Calculated properties

compound & symmetry & system & method & remark & substitution energy [eV] \\
\hline
Mg3N2 & Ia-3 & Ge substituting for N (site 2 of 2), 1 in 16 & PET-OMat-S (machine-learned potential) & - & 4.94 \\
A15 Cr$_3$Si & - & Cr-site Ge (Ge$_{\mathrm{Cr}}$), 1-in-24 replacement & MACE-MPA-0 (machine-learned potential) & - & 1.60 \\
B20 NiSi & P2$_1$3 & Ni-site Rh (Rh$_{\mathrm{Ni}}$), 1-in-16 replacement & PBEsol & - & -0.73 \\
BaSiSe$_3$ & C2/m & Si-site In (In$_{\mathrm{Si}}$), 1-in-8 replacement & revTPSS & doubtful: it includes the strain energy of another functional's geometry & 1.51 \\
CeNi$_2$Al$_3$ & P6/mmm & Ce-site Sr (Sr$_{\mathrm{Ce}}$), 1-in-6 replacement & PBEsol & - & 1.22 \\
V$_2$MoAl & P4$_2$/mmc & Mo-site Ta (Ta$_{\mathrm{Mo}}$), 1-in-8 replacement & HSE06 & doubtful: the cell isn't fully relaxed & 0.33 \\
V$_3$Mo$_3$B$_4$ & C2 & vanadium-site Mn (Mn$_{\mathrm{V}}$) (12-fold site), 1-in-9 replacement & HSE06 & doubtful: it includes the strain energy of another functional's geometry & 1.14 \\
trirutile-type NiTa$_2$O$_6$ & - & Ni-site Cd (Cd$_{\mathrm{Ni}}$), 1-in-4 replacement & optPBE-vdW & doubtful: it includes the strain energy of another functional's geometry & -0.52 \\